Simulation summary

compound, symmetry, functional, modulus of rigidity (G) [GPa], E-modulus [GPa], Poisson's ratio ν, calculated density [g/cc], B [GPa], universal anisotropy index A^U, experiment
potassium hexafluoromanganate(IV), Fm-3m, r2SCAN+U, 11.5, 29.7, 0.29, 3.06, 23.7, 0.05, "density = 2.891 g/cm³ (cubic, K2PtCl6 type, X-ray diffraction)"